DFT results

r2SCAN+D3(BJ) gives the (001) surface of RbBiO2 (C2/c) (10.1 Å film) an electron affinity of 2.1 eV.